First-principles data

orthorhombic Mg2Zr3PdPt2Al [Amm2] | r²SCAN (remark: metallic, and in good metals electrons carry most of the heat) | bulk over shear modulus: 2.76 | longitudinal sound speed: 4.77 km/s | transverse sound speed: 2.36 km/s | mean sound speed: 2.65 km/s | Debye temperature: 298 K | minimum lattice thermal conductivity: 0.75 W/(m K)
orthorhombic Cs3Ca2Br3Cl4 [Immm] | r2SCAN+rVV10 shifted to the HSE06 gap | refractive index at long wavelengths: 1.66 | electronic permittivity: 2.77 | refractive index at 589 nm: 1.69 | birefringence at long wavelengths: 0.011 | birefringence at 589 nm: 0.012 | Abbe number: 41